DFT results

[DD-PBE0 on HSE06 geometries] α-Al2O3, Ag_{i} center, charge 0, spin 1/2, about C3 symmetry, nucleus: Al with 3 O at 1.78 Å and 1 Ag at 2.17 Å, with the most spin (remark: this charge is never the stable one): quadrupole coupling constant CQ(²⁷Al) = -19.0 MHz, net spin within the atom's Voronoi cell = 0.328 electrons
[DD-PBE0 on HSE06 geometries] wurtzite AlN (P63mc), Ir on Al's site, charge +1, spin 1/2, about C1 symmetry, nucleus: Al with 4 N at 1.88 to 1.92 Å, 3.23 Å from the atom with the most spin: quadrupole coupling constant CQ(²⁷Al) = -2.24 MHz, net spin within the atom's Voronoi cell = 0.004 electrons